MgZn2SnPN5 in P2_1, #4 by r²SCAN+rVV10 → ΔH_f -0.58 eV/atom
LiMgCuAl in Cm, #8 by r2SCAN meta-GGA → ΔH_f -0.15 eV/atom
CsOsO4 in Pbcn, #60 by r²SCAN+rVV10 → ΔH_f -1.39 eV/atom
TaNi7P2 in I4/mmm, #139 by r2SCAN meta-GGA → ΔH_f -0.43 eV/atom
Rb2AgTbCl6 in R-3, #148, spin-restricted by r²SCAN+rVV10 → ΔH_f -2.17 eV/atom
RuSbS in P21/c by r²SCAN+rVV10 → ΔH_f -0.55 eV/atom
Sr4HfV3O12 in Pnnm, #58 by r²SCAN+U → ΔH_f -3.12 eV/atom
MnIr2Al4 in R-3m by r2SCAN meta-GGA → ΔH_f -0.85 eV/atom
Sr23AgW7TcO48 in P-1, #2 by r²SCANh → ΔH_f -2.85 eV/atom
BaCu2ThS4 in C2/m by r2SCAN meta-GGA → ΔH_f -1.61 eV/atom
ScNb2Os4Al in P4/mmm, #123 by r2SCAN meta-GGA → ΔH_f -0.52 eV/atom
L12 NiPd3 by r2SCAN meta-GGA → ΔH_f 0.03 eV/atom